Simulation summary

formula  symmetry  system  theory  remark  result  measured
Fe3Pt12Al  P4/mmm, no. 123  +2.25% biaxial strain in (001), no Poisson relaxation  HSE06 hybrid DFT  -  net magnetic moment μ 0.4 μ_B/atom  -
Mg3In2O6  R3m, no. 160  -  SevenNet-l3i5 (machine-learned potential)  -  incompressibility 115 GPa  -
Nb7Ni6  R-3m  -  r2SCAN-L  -  average DOS within approximately ±0.4 eV of the Fermi level 1.041 states/eV per atom  -
Pb3YTe4  Cmmm, no. 65  -  r2SCAN meta-GGA  -  ΔH_f -0.7 eV/atom  -
C6H6In2I2Se4  P-1, no. 2  at 1 GPa  CAM-B3LYP+SOC  -  computed E_gap 6.1 eV  -
V5CrFe4  P4/mmm, no. 123  -  rVV10  doubtful; without LO-TO splitting  maximum zone-center phonon frequency (no LO-TO splitting) 328 cm⁻¹  -
Cs2KZrOF5  I4mm, no. 107  -  r2SCAN meta-GGA  -  ΔH_f -3.4 eV/atom  -
Mg2Hf2SbAs  Cmcm  -1% biaxial strain in the (001) plane  r2SCAN meta-GGA  -  average DOS within approximately ±0.4 eV of the Fermi level 0.407 states/eV per atom; energy relative to the unstrained structure 2.811 meV/atom; half-trace of the in-plane stress tensor (compression negative) -2.145 GPa  -
In3GaAs3P  P4/mmm, no. 123  +2.4% biaxial strain parallel to (001)  PBEsol+D3(BJ)  -  average DOS within approximately ±0.2 eV of the Fermi level 0.587 states/eV per atom  -
CrCo2Sn  Fm-3m, no. 225  fixed CrRh2Sn cell  HSE06 hybrid DFT  -  net magnetic moment μ 1.8 μ_B/atom  -
CeAg2In  Fm-3m, no. 225  -  DFT (PBEsol)  -  largest atomic spin magnetic moment 0.472 μ_B; average DOS within approximately ±0.4 eV of the Fermi level 2.338 states/eV per atom; spin polarisation near the Fermi level 51.16 %  ordered moment = 0.97 μB (L21 type (Heusler), for Ce, 2.2 K, neutron diffraction)
TaNbCo4  P-3m1  -  HSE06 hybrid DFT  -  net magnetic moment μ 1.6 μ_B/atom  -
Bi2TeSeS  C2/m, no. 12  -  rev-vdW-DF2  -  atomic volume 30 Å³/atom  -
MnGa2Al6  P-62m, no. 189  -  HSE06 hybrid DFT  -  atomic volume 16 Å³/atom  -
BaZn2Si  Cmcm, no. 63  -  BEEF-vdW  -  atomic volume 24 Å³/atom  -
Sb4SSe3Te2  R3m, no. 160  -  HSE06+D3  -  atomic volume 28 Å³/atom  -
TiNb3CN3  P3m1, no. 156  -  DFT (PBEsol)  -  atomic volume 11 Å³/atom  -
Cs2KV2F9  P63/mmc, no. 194  -  r2SCAN meta-GGA  -  net magnetic moment μ 0.3 μ_B/atom  -
Pd3P2O8  P-1, no. 2  -  DFT (PBEsol)  -  min. optical phonon freq. at Γ (imag. as negative) 104.4 cm⁻¹  -
Rb2NbBr6  Fm-3m, no. 225  -  DFT-LDA  -  computed E_gap 0.0 eV  -
Co2AuSn  P4/mmm, no. 123  -  r2SCAN meta-GGA  doubtful: it relaxed to a cell whose proportions differ from the given one's by over 8%  net magnetic moment μ 0.8 μ_B/atom  -
La2CrAlO6  P4/mmm, no. 123  -  CHGNet 0.3.0 (machine-learned potential)  not the ground state  incompressibility 171 GPa  -
Co2Ni9As  P4/mmm  -2.4% biaxial strain in the (001) plane  r2SCAN meta-GGA  -  average DOS within approximately ±0.4 eV of the Fermi level 0.936 states/eV per atom; spin polarisation near the Fermi level -65.18 %; largest atomic spin magnetic moment 2.014 μ_B  -
LuScP2  R-3m, no. 166  -  MACE-MPA-0 (machine-learned potential)  -  atomic volume 20 Å³/atom  -